r²SCAN+rVV10 predicts that C12H10BiI3N2 (No. 2) has a hole effective mass along a direction 8° from [011] of 2.6 m_0, a hole effective mass along a direction 14° from [11−1] of 6.7 m_0 and a hole effective mass at 24° from the normal to the bc plane of 19 m_0.
r²SCAN+rVV10 predicts that KLaSe2 (R-3m) has a hole effective mass in the ab plane of 0.95 m_0 and a hole effective mass along the c axis of 3.0 m_0.
r²SCAN+rVV10 gives In2Ba3Se6 (No. 15) an effective mass of holes at 10° to the c-axis of 0.95 m_0, a hole effective mass at 10° from the normal to the bc plane of 3.4 m_0 and a mh* (∥ b) of 3.9 m_0.
r²SCAN+rVV10 gives NpZnKSe3 (No. 63) an a-axis hole effective mass of 0.29 m_0, a mh* (∥ b) of 8.5 m_0 and a hole effective mass along the c axis of 19 m_0.
r²SCAN+rVV10 gives V4S9Br4 (No. 129) a hole effective mass in the ab plane of 29 m_0 and a hole effective mass along the c axis of 42 m_0.
r²SCAN+rVV10 predicts that GaCdCl5 (No. 15) has an effective mass of holes at 14° to the c-axis of 3.0 m_0, a hole effective mass at 14° from the normal to the bc plane of 5.0 m_0 and a mh* (∥ b) of 9.4 m_0.
r2SCAN gives AgTiO5P (No. 15) an effective mass of holes at 9° to the c-axis of 4.5 m_0, a hole effective mass at 9° from the normal to the bc plane of 7.4 m_0 and a mh* (∥ b) of 19 m_0.
r2SCAN predicts that PuZnCd2O6 (No. 146) has a hole effective mass in the ab plane of 3.1 m_0.
r²SCAN+U gives TiMn2NiLi2O8 (No. 12) an effective hole mass along a direction tilted 18° from the normal to the a–b plane of 1.2 m_0 and a mh* (∥ b) of 3.1 m_0.
r²SCAN+rVV10 gives NpSr2KBr8 (No. 10) an effective hole mass along a direction 17° from the a axis of 11 m_0 and an effective hole mass along a direction tilted 17° from the normal to the a–b plane of 34 m_0.
r2SCAN gives IrTlNaF6 (No. 163) a hole effective mass in the ab plane of 5.0 m_0 and a hole effective mass along the c axis of 3.0 m_0.
r2SCAN gives BaCa2F6 (C2/m) a mh* (∥ b) of 4.0 m_0.
r²SCAN+rVV10 predicts that P2Br4 (No. 2) has a hole effective mass at 27° from the normal to the bc plane of 0.82 m_0, a hole effective mass along a direction 6° from [110] of 2.5 m_0 and an effective hole mass along a direction tilted 6° from the normal to the a–b plane of 6.8 m_0.
r²SCAN+rVV10 predicts that LaPb2NaCl8 (No. 10) has an effective hole mass along a direction tilted 17° from the normal to the a–b plane of 0.98 m_0, an effective hole mass along a direction 17° from the a axis of 2.3 m_0 and a mh* (∥ b) of 7.2 m_0.
r²SCAN+rVV10 gives La2H2ICl3 (No. 156) a hole effective mass in the ab plane of 2.0 m_0.
r²SCAN+U predicts that CoBaSbO5 (No. 15) has an a-axis hole effective mass of 1.5 m_0, a mh* (∥ b) of 6.2 m_0 and a hole effective mass perpendicular to the ab plane of 18 m_0.